DFT results

When SnSi4C (space group Imm2, no. 44) (under biaxial strain of -1.2% in the (001) plane) is calculated with r2SCAN, the volume is 18.3 Å3/atom.